DFT results

ordered Hg0.5Cd0.5O (space group R-3m) was studied in HSE06 hybrid DFT, where its calculated E_gap equals 1.92 eV.
K2MnSi3O8 (space group P1) was studied in r2SCAN+U, where its calculated E_gap equals 3.07 eV.
ZrTeSe (space group P63mc) was studied in HSE06 hybrid DFT, where its calculated E_gap equals 0.24 eV.
Cs3Tb2TmS6 (space group C2/m) was studied in HSE06 hybrid DFT (remark: 4f levels left out), where its calculated E_gap equals 2.99 eV.
Within r2SCAN meta-GGA, CaRuAl4Si2 (space group P4/mmm) is found to have a calculated E_gap of 0.00 eV.
Within HSE06 hybrid DFT, LiBi2PtO6 (space group P2_1/c) is found to have a calculated E_gap of 0.00 eV.
Within HSE06 hybrid DFT, MgGa2S4 (magnesium thiogallate) (space group P-42m) is found to have a calculated E_gap of 3.25 eV.
anilite (Cu7S4) was studied in r2SCAN meta-GGA, where its calculated E_gap equals 0.00 eV. When Cu1.75S (alloy, orthorhombic anilite, Pnma) is measured, the optical gap is 2.02 eV (direct-gap extrapolation, thermally evaporated film, Tauc plot).
Sr5Bi3H (space group I4/mcm) was studied in HSE06 hybrid DFT, where its calculated E_gap equals 0.88 eV.
Within HSE06 hybrid DFT, Rb2Sc2As2O (space group I4/mmm) is found to have a calculated E_gap of 0.73 eV.
Ba2MgFe2B2P4O18 (space group P1) was studied in HSE06 hybrid DFT, where its calculated E_gap equals 3.64 eV.
CsNpPuO6 (space group C2/m) was studied in r2SCAN meta-GGA, where its calculated E_gap equals 1.02 eV.
MgPtIn4 (space group I4/mcm) was studied in r2SCAN meta-GGA, where its calculated E_gap equals 0.00 eV.
La2PtCu4Ge3 (space group P-4m2) was studied in HSE06 hybrid DFT, where its calculated E_gap equals 0.00 eV.
Within r2SCAN+rVV10, Li2SnGeSe4 (space group Cm) is found to have a calculated E_gap of 1.69 eV.
Cs2Pb2TeSe2 (space group C2/m) was studied in HSE06 hybrid DFT, where its calculated E_gap equals 0.78 eV.
Within r2SCAN meta-GGA, CuSbOS (space group Pbcm) is found to have a calculated E_gap of 0.84 eV.
Within HSE06 hybrid DFT, K3NpBr6 (space group P2_1/c) is found to have a calculated E_gap of 3.80 eV.
Within r2SCAN meta-GGA, La2Pt4AgAs3 (space group P-4m2) is found to have a calculated E_gap of 0.00 eV.
Cs3TlPu2Cl9 (space group C2/m) was studied in HSE06 hybrid DFT, where its calculated E_gap equals 0.00 eV.
Within r2SCAN meta-GGA, LaZn3N3 (space group P63/mmc) is found to have a calculated E_gap of 1.08 eV.
Within HSE06 hybrid DFT, Rb3CoF6 (rubidium hexafluorocobaltate(III)) (space group P-1) is found to have a calculated E_gap of 4.23 eV.
Zr3TiAs2P2 (space group P3m1) was studied in r2SCAN meta-GGA, where its calculated E_gap equals 0.00 eV.
Na5RuO5 (space group C2/m) was studied in HSE06 hybrid DFT, where its calculated E_gap equals 1.51 eV.